First-principles data

* LaRuNiP2 in I-4m2: MACE-MPA-0 (machine-learned potential) lowest zone-center optical phonon frequency (negative if imaginary) 63.54 cm^-1
* ZrPd2 in I4/mmm: N12 lowest zone-center optical phonon frequency (negative if imaginary) 134.1 cm^-1